First-principles data

| Formula | Space group | System | Method | Maximum long-time d-shell magnetic moment in the paramagnetic phase [μ_B] | Largest instantaneous d-shell magnetic moment [μ_B] |
|---|---|---|---|---|---|
| MnRh2TeO8 | P2/m | neutral Rh vacancy, 24-atom cell | PBEsol+DMFT | 2.933 | 3.156 |